Computed values

formula; space group; system; functional; calculated electronic band gap [eV]
Hf₂S₆Zr; C2/m; 2D slab, N = 2 layers; HSE06@PBE; 2.02
Ag2CuSn; P21/m; (010) surface, 9.1 Å film; DFT (LDA); 0.00
Mo₄SSe₇; Cm; -; HSE06@PBE; 1.29
Cd₃MgO₈SiSn; R3m; -; DFT-PBEsol; 0.92